Calculations on the reaction WO2Cl2* → WO2Cl* + Cl* on Si-terminated tetragonal WSi2(112) precovered with 4.0 N(CH3)2 per nm² (1.24 nm² cell) with rev-vdW-DF2 (remark: this method missed its lab check on clean surfaces' barriers; the saddle has no imaginary mode on a rigid slab; the surface itself rearranges; the layer rearranges into a higher form than its reference, and a lower one may exist) yield a transition-state destabilisation relative to the clean surface, both energies referenced to the gas (positive = less stable) of 1.49 eV.

With r2SCAN, we obtain for zinc blende AlN with Be on 25% of the cation sites and Si on 25% of the cation sites (stress-free, one quasi-random Al24Be12Si12N48 cell) (remark: not checked against measurements) a unit-cell dimension a of 4.229 Å.

With r²SCAN+rVV10, we obtain for a Zr atom (in C9H17N2Zr; bonded to H, 2 N and 6 C, and to 3 O of the surface) of the adsorbed product of the step O-H* + ZrCp(NMe2)3 → O-Zr(C5H5)(NMe2)2* + HNMe2 on hydroxylated monoclinic HfO2(001), with 7.6 bridging OH per nm² (coverage 0.95 per nm²) (remark: the product may have lower forms) a maximum bond length r_max(Zr–O_surf) of 2.20 Å and a vertical position with respect to the top non-H surface atom prior to adsorption of 1.2 Å.

Calculations on the ligand transfer F* + Al(C2H5)3 → C2H5* + AlF(C2H5)2, which hands C2H5 to a top Al atom (originally bonded to 4 F and 2 O) on amorphous AlOF (A = 1.39 nm² per surface cell) with r²SCAN+rVV10 (remark: this method missed its lab check on barriers; a higher saddle may lie on the way; a lower path may exist; a more strongly bound state lies off this path; one site of one small amorphous model; the saddle may be that of another motion; the starting site has a lower form) yield an overall activation energy with desorption included, taken as the largest climb from any state to a later one of 1.65 eV.

With RPBE on r²SCAN geometries, we obtain for Ti migration by the vacancy mechanism in TiC in Fm-3m (self-diffusion, rich limits set by the pure elements or spontaneous vacancies, ignoring other compounds) (remark: the same calculation in r2SCAN missed its lab check; a lower path may be missing; diffusion in real samples may be far faster) an activation energy for diffusion including vacancy formation in the titanium-rich limit of 8.61 eV and an activation energy for diffusion including vacancy formation in the carbon-rich limit of 8.11 eV.

Calculations on polar orthorhombic Hf0.75Zr0.25O2 with Ti substituting for 3.12% of the cations (fully relaxed Hf23Zr8TiO64 supercell, one special quasi-random structure) with r²SCAN+rVV10 (remark: not checked against measurements) yield a bulk modulus (Voigt–Reuss–Hill average) of 217 GPa and a Hill shear modulus, G_H of 117 GPa.

Calculations on the reaction HCl* → Cl* + H* on Si-terminated PtSi(011) (axes b < a < c) precovered with 10.1 F per nm² (1.58 nm² cell) with rev-vdW-DF2 (remark: this method missed its lab check on clean surfaces' barriers; the surface itself rearranges; the layer rearranges into a lower form than its reference; an adsorbed state may be short-lived; the layer has a lower arrangement that the search missed; the barrier may be far too high, as the path may not begin at the reactant's lowest pose; counts from the reactant's rearranged layer; the top may be too high, as its layer is in a higher form than the reactant's; may include a further rebuilding of the surface; the saddle is mainly another motion than the bond's breaking) yield an activation energy from the adsorbed reactant of 0.55 eV.

With PBEsol, we obtain for the band of the Ga-N stretch of N bonded to three Ga and Hf (mixed with the antisymmetric Hf-N stretch of N bonded to three Ga and Hf; symmetric Ga-N stretch of N bonded to three Ga and Hf; the lower in wavenumber of 2 such; one mode per cell) at the reacting site after the step HfCl4 → HfCl3* + Cl* on bare GaN(10-10) surface (A_cell = 1.0 nm²) (remark: the product may have lower forms) an ω_harm of 436 cm^-1.

Calculations on solid Mo(iPr-amd)(C5Me5)(C3H9NSi) (C3H9NSi has SMILES C[Si](C)(C)[N-2]) (P21/c molecular crystal with 8 formula units in the primitive unit cell) with r²SCAN-D4//rev-vdW-DF2 (remark: the same calculation in rev-vdW-DF2 missed its lab check on differences between like compounds) yield an energy of sublimation in the static-lattice approximation of 122.1 kJ mol⁻¹, a heat of sublimation at 298 K (approximated as static energy − 2RT) of 117.1 kJ mol⁻¹ and a D4 vdW part of the vibrationless sublimation energy of 85.2 kJ mol⁻¹.

With rev-vdW-DF2, we obtain for SiH2CH3 adsorbate on RhSi(011) in the MnP structure type (axis setting b < a < c), Si-terminated and precovered with 20.2 Rh atoms per nm² (lateral cell area: 1.58 nm²) a total net Bader charge summed over the adsorbate atoms of 0.60 e, a Δφ on adsorption of -0.23 eV and a largest harmonic frequency of the adsorbed species of 3030 cm^-1.

Calculations on the reaction AlH(CH3)2* → Al(CH3)2* + H* on Al/Co-terminated CoAl(110) precovered with 14.3 Al per nm² (0.91 nm² cell) with harmonic transition-state theory on r²SCAN+rVV10//rev-vdW-DF2 (remark: the same calculation in rev-vdW-DF2 missed its lab check on clean surfaces' barriers; an adsorbed state may be short-lived; the slab's lower magnetic state isn't used) yield a lg(k_rev/s⁻¹) at 300 °C, site-normalised, unit coverages of 12.4.

Calculations on a surface O atom (bonded to H and 2 La; accepting an H bond from O, donating an H bond to Cl; level with the adsorbate-free surface's top heavy atom) beside reacted SiHCl3 (split into Cl2HSi (on O) and Cl (on La)) on hydroxylated hexagonal La2O3(0001) surface at a coverage of 10.0 OH nm⁻² (adsorbed at an areal density of 0.83/nm²) with HSE06 ΔSCF on r²SCAN+rVV10 geometries (remark: its lab check passed, but had no case like this; one of several forms of this termination; the surface is metastable, as it has a lower form; the substrate's O line converged slowly; other products may be lower; a little less sure, as it converged slowly) yield a ΔE_B(O 1s) relative to the substrate line of 2.50 eV.